Computed values

According to r2SCAN+rVV10, an ultrathin sheet of Ge2SeTe in #26 (3 layers) (remark: doubtful: the cells may differ in a second way, such as a distortion that only some of them made, so their differences needn't come from the stated change) has a calculated bandgap energy of 0.42 eV.
At the sX-LDA level, Ti2Pd2InBi in #122 shows a calculated bandgap energy of 0.21 eV.